Calculated properties

| formula | symmetry | system | expt. | theory | remark | result |
|---|---|---|---|---|---|---|
| AlCaLiF₆ (112̄0) surface | P312, No. 149 | 7.5 Å film | bulk AlCaLiF6 (Li2ZrF6 type, P-31c): band gap 12.65 eV | PBE+D3 | - | computed bandgap 6.26 eV |
| NiFe | R-3m | (10-10) surface, 4.3 Å film | - | PBEsol | - | DOS within ~0.2 eV of EF 1.124 states/eV per atom; spin polarization around the Fermi energy -69.04 %; maximum local spin moment 2.844 μB |
| B₆P | R3̄m, No. 166 | neutral B antisite on the P site, 28-atom cell, P-rich | - | PBE | doubtful: it includes the strain energy of another functional's geometry | formation enthalpy 4.38 eV |
| PtTe | R3̄m, No. 166 | under +1% of biaxial strain in the (0001) plane | - | PBEsol | - | DOS within ~0.4 eV of EF 0.450 states/eV per atom |